Computed values

Within rev-vdW-DF2 on r2SCAN+rVV10 geometries, a single Sc atom on free-standing graphene with a divacancy, 4 rim atoms replaced by N and O in turn (remark: not checked against measurements; leaving the opening costs more) is found to have a barrier to pass through the sheet from where it lands of 0.65 eV. single Cs atom on free-standing ML 1H-WSe2 with a pair of nearest-neighbour vacant Se columns was studied in HSE06+rVV10 on r2SCAN+rVV10 geometries (remark: not checked against measurements), where its barrier to pass through the sheet from where it lands equals 2.88 eV.